Q: What does r2SCAN meta-GGA give for the (010) monoclinic RhCu<sub>5</sub> surface (C2/m) (5.4 Å thick)?
A: The average nearest-neighbour interatomic distance is 2.498 Å, the extent of the slab's atomic coordinates along the surface normal is 3.801 Å and the minimum atomic pair distance r<sub>min</sub> is 2.481 Å.

Q: What does GGA-PBEsol give for tetragonal Zr<sub>4</sub>PtAg (P4/mmm)?
A: The electronic density of states near the Fermi level (within about 0.4 eV) is 0.645 states/eV per atom.